DFT results

| Formula | System | Theory | Remark | Upper bound on log10(k∞/s⁻¹) at 200 °C | Upper bound on log10(k∞/s⁻¹) at 300 °C | Upper bound on log10(k∞/s⁻¹) at 400 °C |
|---|---|---|---|---|---|---|
| gas-phase reaction YCl2Br → YCl2 + Br | - | a collision-limit estimate on PBE0-D3(BJ) | not checked against measurements | -32.7 | -24.1 | -18.1 |
| gas-phase reaction Cu(acac)(CNMe) → Cu(acac) + CNMe | CNMe: methyl isocyanide, acac: acetylacetonato | a collision-limit estimate on ωB97M-V//PBE0-D3(BJ) | not checked against measurements | 0.1 | 3.2 | 5.4 |
| gas-phase reaction [AlCl2(NMe2)]2 → 2 AlCl2(NMe2) | - | a collision-limit estimate on r2SCAN-D4//PBE0-D3(BJ) | not checked against measurements | -9.2 | -4.1 | -0.5 |
| the gas-phase reaction GaHBr2 → GaBr2 + H | - | a collision-limit estimate on CCSD(T)//PBE0-D3(BJ) | not checked against measurements | -18.8 | -12.6 | -8.3 |
| gas-phase reaction Ru(dmamp)2 → Ru(dmamp) + dmamp | dmamp: 1-dimethylamino-2-methyl-2-propoxo | a collision-limit estimate on PBE0-D3(BJ) | not checked against measurements; a ground state's spin is unsure | -32.0 | -22.6 | -16.0 |
| gas-phase reaction PFCl2 → PCl2 + F | - | a collision-limit estimate on ωB97M-V//PBE0-D3(BJ) | not checked against measurements | -37.1 | -27.6 | -21.0 |
| the gas-phase reaction Pt(nacnac)2 → Pt(nacnac) + nacnac | nacnac: N,N'-dimethyl-2,4-pentanediiminato | a collision-limit estimate on ωB97M(2)//PBE0-D3(BJ) | not checked against measurements | -24.2 | -15.9 | -10.0 |
| gas-phase reaction [RuCp(CO)2]2 → 2 RuCp(CO)2 | - | a collision-limit estimate on r2SCAN-D4//PBE0-D3(BJ) | not checked against measurements | -4.2 | 0.1 | 3.2 |
| gas-phase reaction TaCl4(NMe2) → TaCl4 + NMe2 | - | a collision-limit estimate on CCSD(T)//PBE0-D3(BJ) | not checked against measurements | -15.6 | -9.6 | -5.4 |
| gas-phase reaction Mo(OEt)6 → Mo(OEt)5 + OEt | - | a collision-limit estimate on ωB97M(2)//PBE0-D3(BJ) | not checked against measurements | -4.7 | -0.2 | 3.0 |
| gas-phase reaction Sn(tBu)(NMe2)3 → Sn(tBu)(NMe2)2 + NMe2 | - | a collision-limit estimate on CCSD(T)//PBE0-D3(BJ) | not checked against measurements | -7.1 | -2.3 | 1.1 |
| gas-phase reaction NH3 → NH2 + H | - | a collision-limit estimate on ωB97M(2)//PBE0-D3(BJ) | not checked against measurements | -32.9 | -24.2 | -18.1 |
| gas-phase reaction TeMeCl → TeCl + Me | - | a collision-limit estimate on r2SCAN-D4//PBE0-D3(BJ) | not checked against measurements; spin-orbit coupling is treated only roughly | -5.2 | -1.4 | 1.4 |
| gas-phase reaction Hf(NEtMe)(OMe)3 → Hf(NEtMe)(OMe)2 + OMe | - | a collision-limit estimate on ωB97M(2)//PBE0-D3(BJ) | not checked against measurements | -35.0 | -25.5 | -18.9 |
| gas-phase reaction [Cd(OiPr)2]2 → 2 Cd(OiPr)2 | - | a collision-limit estimate on r2SCAN-D4//PBE0-D3(BJ) | not checked against measurements | 3.1 | 6.1 | 8.1 |
| gas-phase reaction InH2(iBu) → InH2 + iBu | - | a collision-limit estimate on CCSD(T)//PBE0-D3(BJ) | not checked against measurements | -9.6 | -4.6 | -1.1 |